Crystal; Symmetry; System; Method; Remark; Substitutional energy [eV]
GaN (gallium nitride); Cmc21, orthorhombic; Sn dopant on a Ga site, under -1.2% of biaxial strain in the (11-20) plane, 1 in 16; LDA; doubtful: it includes the strain energy of another functional's geometry; 3.6
Hf2MoSiC4; P3m1; Sb substituting for Hf (site 1 of 2), 1 in 8; LDA; doubtful: it includes the strain energy of another functional's geometry; 4.0
TiSi4C5; R3m, rhombohedral; P dopant on a Si site (site 2 of 4), 1 in 16; r2SCAN; -; 1.1
WSiC2; P3m1, trigonal; Nb dopant on a W site (site 1 of 2), 1 in 8; LDA; doubtful: it includes the strain energy of another functional's geometry; -0.6
TiSiO4 (titanium orthosilicate); Cmmm, orthorhombic; Ga dopant on a Ti site, 1 in 4; MACE-MPA-0 (machine-learned potential); -; 4.8
CoAl3; P4/mmm; Zn substituting for Co, 1 in 8; MACE-MPA-0 (machine-learned potential); -; 1.2
Heusler SnAg2Li; -; Cd dopant on an Ag site, 1 in 16; PBE; -; 0.3
Ba4Ta2O9; P63/m; Sr substituting for Ba (site 3 of 3), 1 in 8; SevenNet-l3i5 (machine-learned potential); -; -0.6
In3NP2; Pm, monoclinic; C dopant on a N site (site 2 of 2), 1 in 4; PBEsol; -; 2.2
Mg3S2Se; C2/m, monoclinic; As dopant on a S site, under +2% of biaxial strain in the (11-20) plane ({110} on the underlying cubic axes), 1 in 8; MACE-MPA-0 (machine-learned potential); -; 2.1
Mg3Li2As2S; P4/mmm, tetragonal; I dopant on a S site, 1 in 4; PBE+D3; doubtful: it includes the strain energy of another functional's geometry; 1.7
wurtzite zinc sulfide; -; Cd dopant on a Zn site, 1 in 18; MACE-MPA-0 (machine-learned potential); -; 0.4
V6GaSi; Pm-3; Ge substituting for Ga, 1 in 4; PBEsol; -; -0.8
rock-salt PbTe; Fm-3m; As substituting for Te, 1 in 16; rev-vdW-DF2; doubtful; 1.3
Al5P2As3; Cm; Sn substituting for As (site 3 of 3), 1 in 9; PBE; -; 2.4
GaIn3Te4; I-42m, tetragonal; Fe dopant on a Ga site, 1 in 4; PBEsol; -; 1.4
LiOsO3 (lithium osmate); R-3c, rhombohedral; Re dopant on an Os site, 1 in 8; LDA; doubtful: it includes the strain energy of another functional's geometry; -2.2
SiGe; R-3m, rhombohedral; As dopant on a Ge site, 1 in 14; PBEsol; doubtful; 0.4
AlGaP2; Pmc21, orthorhombic; C dopant on a P site (site 1 of 2), 1 in 16; PBEsol; -; 2.5
pyrite-type silicon diarsenide; Pa-3, cubic; Te dopant on an As site, 1 in 16; PBE+D3(BJ); doubtful: it includes the strain energy of another functional's geometry; 0.5
C15 HfW2; Fd-3m; V substituting for Hf, 1 in 8; PET-OMAD-S (machine-learned potential); -; 1.7
Ga4TeSSe2; P3m1; Sb substituting for S, 1 in 4; r2SCAN+D3(BJ)-ATM; doubtful: it includes the strain energy of another functional's geometry; 2.0
Zn3CdMg2O6; Cm, monoclinic; Li dopant on a Mg site (site 2 of 2), 1 in 6; PBEsol; -; 3.2
Ga5Pd; I4/mcm, tetragonal; Pb dopant on a Ga site (2-fold site), 1 in 20; PET-MAD-S 1.6 (machine-learned potential); -; 1.3